crystal; space group; functional; reflectance (450 nm) [%]; reflectance (550 nm) [%]; reflectance (633 nm) [%]; reflectance (650 nm) [%]
monoclinic Sn8GaAu2; C2/m, #12; DFT-r2SCAN; 74; 78; 81; 81
MnIr2Pt; P4/mmm; DFT-r2SCAN; 66; 65; 67; 68
Y2Pd6P3; P-62m; DFT-r2SCAN; 54; 52; 54; 54
tetragonal SnInRh4Mg2; P4/mmm, #123; DFT-r2SCAN; 48; 55; 53; 53
tetragonal BiAg2Mg2; P4/mbm, #127; DFT-r2SCAN; 75; 79; 77; 76
orthorhombic In4Pd4Sc3; Immm, #71; DFT-r2SCAN; 45; 54; 60; 61
MgPt2Cu; I4/mmm; DFT-r2SCAN; 54; 53; 62; 63
tetragonal ordered Ta0.5Nb0.5Mo3; P4/mmm, #123; DFT-r2SCAN; 61; 58; 59; 60
YPt2Ga; P63/mmc; DFT-r2SCAN; 46; 47; 55; 56
hexagonal In3Zr5Se; P6_3/mcm, #193; DFT-r2SCAN; 46; 48; 50; 51
rhombohedral AlZr6O; R-3, #148; DFT-r2SCAN; 51; 54; 56; 56
tetragonal Zn5Sc4Ca; P4/mmm, #123; DFT-r2SCAN; 46; 48; 49; 49
orthorhombic MnCeSi2; Cmcm, #63; DFT-r2SCAN; 49; 49; 48; 48
tetragonal IrHf2; I4/mcm, #140; DFT-r2SCAN; 51; 49; 54; 54
tetragonal Ga2Nb2Hf; P4/mbm, #127; DFT-r2SCAN; 45; 45; 47; 48
hexagonal Cu2Ni3La; P6/mmm, #191; DFT-r2SCAN; 51; 58; 60; 62
hexagonal ZnTi6Te2; P-62m, #189; DFT-r2SCAN; 54; 52; 55; 55
tetragonal Al3Au4Y; P4/mmm, #123; DFT-r2SCAN; 59; 66; 72; 72
orthorhombic Ni2La2Ge; Immm, #71; DFT-r2SCAN; 53; 53; 52; 53
orthorhombic GaRh5Nb4; Pmmm, #47; DFT-r2SCAN; 58; 61; 61; 61
Sr2Mg2Zn15; R-3m; DFT-r2SCAN; 74; 74; 73; 72
Cu2Ag5; I4/mmm; DFT-r2SCAN; 68; 83; 91; 92
orthorhombic Rh3TiHf2; Immm, #71; DFT-r2SCAN; 49; 51; 52; 52
tetragonal Ga4Au3PdSr2; P-4m2, #115; DFT-r2SCAN; 61; 70; 70; 70
tetragonal Sn2GaAu7Sb2; I4/mmm, #139; DFT-r2SCAN; 65; 70; 73; 73
tetragonal SnIn5Sr2; I4mm, #107; DFT-r2SCAN; 64; 60; 62; 62
monoclinic Al3Ga2Mg; C2/m, #12; DFT-r2SCAN; 88; 88; 88; 88
cubic Zn4MoV; F-43m, #216; DFT-r2SCAN; 57; 60; 54; 53
YPtIn2; Cmcm; DFT-r2SCAN; 52; 53; 57; 57
orthorhombic Ni4ZrHf2Ge4; Immm, #71; DFT-r2SCAN; 46; 49; 50; 49
orthorhombic NiB; Pnma, #62; DFT-r2SCAN; 46; 48; 50; 50
rhombohedral Zn8RhSc3; R3m, #160; DFT-r2SCAN; 48; 52; 57; 57